DFT results

DFT (PBEsol) run on sodium cyanamide (100) in C2/m, 14.2 Å thick film finished: ionisation energy = 4.1 eV
DFT (r2SCAN) run on Ge7Si5 in Pm finished: calculated largest energy gap near the Fermi level = 0.625 eV, calculated occupied-unoccupied gap = 0.625 eV
hybrid DFT (HSE06) run on Ga4Al3As7 in R3, neutral V_Ga center (site 1 of 2), 56-site supercell finished: calculated largest energy gap near the Fermi level = 1.690 eV, calculated occupied-unoccupied gap = 0.000 eV
hybrid DFT (HSE06) run on CaZrIr4Si4 in P4/mmm, Al substituting for Si (site 2 of 2), 1 in 16 finished: N(E) within ~0.4 eV of E_F = 0.256 states/eV per atom
WC run on Cu2HgSnSe3Te in Cm finished: N(E) within ~0.4 eV of E_F = 0.162 states/eV per atom
DFT (r2SCAN) run on Zn3In2Ge3N8 in Cmm2, O_N center (next to 1 In and 3 Zn), substituted fraction x = 1/16 finished: N(E) within ~0.4 eV of E_F = 0.080 states/eV per atom
DFT (PBEsol) run on Sc6Zr2O in C2/m finished: volume per atom = 20 A^3/atom
PET-OMAD-S (machine-learned potential) run on Y5Sc3As8 in R-3m finished: K_0 = 79 GPa
hybrid DFT (HSE06) run on Ba2Bi2O2Te3 in C2/m, (010) surface, 8.7 Å film finished: calculated energy band gap = 1.7 eV
DFT (PBEsol) run on ScMnFeB2 in I-4m2, neutral N_i center, 25-site supercell finished: greatest distance moved by any host atom = 0.483 Å
DFT (PBEsol) run on Rb2FeSe2O6 in R-3m, neutral V_Se center, 44-site supercell (remark: doubtful: the moment doesn't fit the electron count, so bands are partly filled on this k-mesh) finished: cell spin magnetic moment = 15.21 μ_B, maximum local spin moment = 3.660 μ_B
DFT (r2SCAN) run on L12 TaIr3, Cd_Ta center, substituted fraction x = 1/8 finished: N(E) within ~0.4 eV of E_F = 0.475 states/eV per atom